DFT results

Compound	Space group	System	Theory	Remark	Result
α-cristobalite SiO2(101) with 2.4 OSiMe3 and 2.4 OH per nm²	-	N atom (in a molecule with no bond to the surface; bonded to 2 N; accepting an H bond from O) of intact adsorbed benzotriazole, coverage 0.61 per nm²	HSE06 ΔSCF on r2SCAN+rVV10 geometries	not checked against measurements; one of several forms of this termination	core-level N 1s binding-energy shift (relative to N bonded to 2 N in gaseous benzotriazole) -0.60 eV
Si(001) with an overlayer of Si4O5N2	-	added N atom (bonded to 1 H at 1.02 Å and 2 Si at 1.69 to 1.74 Å; 0.2 Å into the amorphous Si4O5N2 from the interface) at an O vacancy with added NH (charge 0; 0.2 Å into the amorphous Si4O5N2 from the interface) in a stack	HSE06 ΔSCF	atoms' shifts narrowly missed their lab check; one small model of the interface	N 1s binding energy shift relative to the average inside the defect-free amorphous Si4O5N2 -0.60 eV
hydroxylated anatase TiO2(001) surface (4.7 terminal OH/nm²)	-	N atom (in C7H18NSi, which has no bond to the surface; bonded to H, 2 C and Si; donating an H bond to O) of reacted trimethyl(pyrrolidino)silane (turned into C7H18NSi (with H from the slab, with no bond to the surface)), adsorption density 0.78 nm⁻²	PBEsol ΔSCF on r2SCAN+rVV10 geometries	not checked against measurements; the real surface's full reconstruction is left out; other products may be lower	core-level N 1s binding-energy shift (relative to N bonded to 2 C and Si in gaseous SiMe3(NC4H8)) 2.86 eV
bare Ge(100) in the p(2×2) buckled-dimer reconstruction	-	N atom (in C2H6N; bonded to 2 C, and to Ge of the surface) of reacted Ta(NMe2)5 (split into C8H24N4Ta (on Ge) and C2H6N (on Ge)), adsorption density 0.78 nm⁻²	PBEsol ΔSCF on r2SCAN+rVV10 geometries	not checked against measurements; other products may be lower	N 1s BE shift, ref. N bonded to 2 C and Ta in gaseous Ta(NMe2)5, averaged over 5 such atoms -0.42 eV
β-Si3N4(0001) slab terminated by 6.0 NH2 and 6.0 NH per square nanometer of surface	-	N atom (in a molecule with no bond to the surface; bonded to 2 C and Sn; accepting an H bond from N; one of 4 alike) of intact adsorbed Sn(NMe2)4, adsorption density 0.67 nm⁻²	PBEsol ΔSCF on r2SCAN+rVV10 geometries	not checked against measurements	XPS chemical shift of N 1s relative to nitrogen bonded to 2 C and Sn in gaseous tetrakis(dimethylamino)tin -0.46 eV
SiO2-covered Si3N4	-	N atom (bonded to 3 Si at 1.70 to 1.92 Å; 2.7 Å from the defect's centre; 1.0 Å into the amorphous Si3N4 from the interface) at an O vacancy (charge -1; spin moment 1 μB; 0.4 Å into the amorphous SiO2 from the interface) in a stack	HSE06 ΔSCF	atoms' shifts narrowly missed their lab check; one small model of the interface; the mean of any spin-split line; the carrier is trapped on other atoms nearby	N 1s binding energy shift relative to the average inside the defect-free amorphous Si3N4 -0.90 eV
Si(001) with an overlayer of Si3N4	-	N atom (bonded to 3 Si at 1.72 to 1.94 Å; 2.5 Å from the defect's centre; 0.8 Å into the amorphous Si3N4 from the interface) at interstitial H (charge -1; 1.0 Å into the Si from the interface) in a stack	r2SCAN ΔSCF on HSE06 geometries	atoms' shifts narrowly missed their lab check; one small model of the interface	N 1s binding energy shift relative to the average inside the defect-free amorphous Si3N4 -1.42 eV
wurtzite aluminum nitride	P6_3mc, no. 186	Y incorporated on the Al sublattice neighboring a N self-interstitial, charge -1, atom: N with 1 N at 1.49 Å, 2 Al at 1.76 to 1.87 Å and 1 Y at 2.19 Å, part of the defect	HSE06 ΔSCF on r2SCAN geometries	such values missed their lab check	N 1s binding energy shift with respect to the pristine bulk -0.93 eV